First-principles data

1. Na3AgTa2Sb2O12 (No. 146): DFT-PBEsol (remark: doubtful: it includes the strain energy of another functional's geometry) energy of mixing from Ag2TaSbO6 and Na2TaSbO6 in the R-3 structure -1.402 meV/atom